First-principles data

Task: estimate the rVV10 result for MgV2Br6 (C2/m) (on the lattice of MgV2Cl6) (remark: without LO-TO splitting).
Answer: ω_max(Γ) 307 1/cm